DFT results

PET-OMat-S (machine-learned potential) predicts that NiPtCo2Si4 (Pm, #6) (remark: without LO-TO splitting) has a highest zone-center phonon frequency of 439 cm⁻¹. SevenNet-l3i5+D3(BJ) (machine-learned potential) predicts that Ti2SnBaO6 (Imm2, #44) (remark: without LO-TO splitting) has a highest zone-center phonon frequency of 763 cm⁻¹. PBEsol gives InGaPSb (R3m, #160) (-1.6% uniaxial strain parallel to [0001]) (remark: without LO-TO splitting) a highest zone-center phonon frequency of 338 cm⁻¹. r²SCAN predicts that OsZr (Pm-3m, #221) (remark: without LO-TO splitting) has a highest zone-center phonon frequency of 183 cm⁻¹.